Computed values

crystal	case	functional	remark	isotropic ⁸⁹Y hyperfine coupling a [MHz]	axial ⁸⁹Y hyperfine coupling b (A∥ = a + 2b) [MHz]
cubic yttria	Y-site Ge complexed with Y-site Ca, charge +1, spin 1/2, on the Y site with 6 O at a mean 2.28 Å and the Y site with 6 O at a mean 2.28 Å, about C1 symmetry, nucleus: Y with 6 O at 2.20 to 2.46 Å, 2.23 Å from the atom with the most spin	hybrid DFT (HSE06)	the isotropic part lacks core polarization	8.54	0.15